First-principles data

| formula | case | functional | remark | result |
|---|---|---|---|---|
| cubic RuSe2(100)/tetragonal RbN3(112) heterojunction | - | r2SCAN+rVV10 with HSE06 band edges | - | valence band discontinuity ΔE_v (positive if higher in RuSe2) 1.57 eV; conduction band discontinuity ΔE_c (positive if higher in RuSe2) -2.76 eV |
| cubic Ba3SnO(110)/tetragonal ZnSnP2(110) interface | - | r2SCAN+rVV10 | this method failed a lab check: work of separation | ideal work of separation (W_sep) 1.27 J/m² |
| CuZn(110)/zircon-type ZrSiO4(101) | - | r2SCAN+rVV10 | this method failed a lab check: a work of adhesion's change between two substrates | separation work 1.10 J/m²; W_ad (capped at 2γ_metal) 1.10 J/m²; Young contact angle θ_Y 108 ° |
| C2/m Ga2O3(100) on Fd-3m ZnRh2O4(100) | - | r2SCAN+rVV10 with HSE06 band edges | - | valence band discontinuity ΔE_v (positive if higher in Ga2O3) -1.27 eV; conduction band discontinuity ΔE_c (positive if higher in Ga2O3) -0.04 eV |
| WN/In2AsP(001) | - | r2SCAN with HSE06 band edges | this method failed its lab check | electron barrier height -0.22 eV; hole barrier height 0.97 eV |
| V2C on β-Ga2O3(100) | - | r2SCAN | - | interfacial energy γ -1.04 J/m² |
| orthorhombic PtSi(100)/A15 W(111) interface | - | r2SCAN+rVV10 | - | ideal work of separation (W_sep) 5.48 J/m²; shortest interatomic distance across the interface 2.44 Å; contact potential across the interface 0.78 eV |
| monolayer WS2 on ZrTe2 | - | r2SCAN+rVV10 | - | unrelaxed W_sep 0.265 J/m²; out-of-plane spacing between the 2D layer and the electrode 3.518 Å; contact work function 5.034 eV; vacuum level shift on adding the 2D layer -0.035 eV |
| N in place of Si at the interface of Sc3Si5(11-20) on Si(001) | 1.12×10¹⁴ per cm² | r2SCAN | another sort of site lies lower; an idealized interface; this method failed its lab check | relative energy E_rel on an interior Si lattice site (main interface site taken as zero) 1.82 eV; energy change on moving from the main interface site to an interstitial site in the bulk of silicon 1.67 eV; relative energy (Si site in the 7th atomic layer of Si vs. main interface site) 1.90 eV; dopant energy on the Si lattice site in the third Si atomic layer from the interface, relative to the primary interface site 0.94 eV; energy difference ΔE (substitutional site in the 2nd Si atomic plane minus main interfacial site) 0.89 eV; ΔE vs. main interface site (Si site, atomic layer 1 of Si) 0.68 eV |
| Pb(001)/B-terminated CuAl2-type Mo2B(001) | - | r2SCAN+rVV10 | - | separation work 1.54 J/m²; Young contact angle θ_Y 0 °; vertical distance across the interface 1.87 Å |
| a-SiO2/largely crystalline HfO2 with a mixed CeO_x–SrO_x layer (50% Ce, 50% Sr) | - | r2SCAN | a learned potential made the glass | gate threshold voltage shift -0.709 V; additional thickness 2.764 Å; energy per cation relative to the crystalline oxide -0.347 eV |
| triclinic HfZrO4(001) [baddeleyite (001)]/t-HfO2(001) interface | - | r2SCAN+rVV10 | - | ideal work of separation (W_sep) 3.53 J/m²; shortest interatomic distance across the interface 2.14 Å; dipole-induced potential shift at the interface -0.32 eV |
| crystalline MoW/HfO2 gate stack, with 4.5 O/nm² at the interface | - | r2SCAN with HSE06 band edges | a learned potential made the glass; doubtful | hole barrier height 3.875 eV |
| hexagonal Mo2GaC(0001)/cubic BAs(110) interface | - | r2SCAN+rVV10 | - | shortest interatomic distance across the interface 2.22 Å; dipole-induced potential shift at the interface -0.26 eV |
| hexagonal TiSe(10-10)/SiO2(001) (P43212) interface | - | r2SCAN+rVV10 | - | shortest interatomic distance across the interface 1.85 Å |
| Zn(0001)/ζ-Fe2N-type W2C(101) | - | r2SCAN+rVV10 | - | separation work 2.56 J/m²; W_ad (capped at 2γ_metal) 1.15 J/m²; Young contact angle θ_Y 0 °; vertical distance across the interface 1.77 Å |
| 4H-SiC with an Er2Ti2O7 overlayer | - | r2SCAN with hybrid band edges | a learned potential made the glass; 4f levels left out | valence band offset (VBO, hole barrier) 2.23 eV |
| Ti2AlC on InAlP2(001) | - | r2SCAN with HSE06 band edges | this method failed a lab check: a barrier's change between two contacts on one III–V crystal; this method failed a lab check: a barrier's change between two nitrides or other such compounds on Si or Ge | electron barrier height 0.93 eV; hole barrier height 1.30 eV |
| NaCl-type ThP(100)/cubic AlP(110) interface | - | r2SCAN+rVV10 | this method failed a lab check: work of separation | ideal work of separation (W_sep) 0.99 J/m² |
| hexagonal WC(10-10)/tetragonal Cu2S(101) contact | - | r2SCAN+rVV10 with HSE06 band edges | this method failed a lab check: a barrier's change between two metals on one substrate | electron barrier height 0.52 eV; hole barrier height 0.80 eV |
| Pt5Ga3/6H-SiC(0001) | - | r2SCAN with HSE06 band edges | this method failed its lab check | electron barrier height 1.57 eV; hole barrier height 1.34 eV |
| I-42d SiO2(001), distorted by relaxation, on Fm-3m HfN(100) | - | r2SCAN+rVV10 | this method missed its lab check | static relative permittivity of the film normal to the interface 4.13 |
| Ni2In3/β-Ga2O3(100) | - | r2SCAN | - | interfacial energy γ 1.45 J/m² |
| Tl(0001)/zinc blende-type BAs(110) | - | r2SCAN+rVV10 with HSE06 band edges | - | electron barrier height 1.46 eV |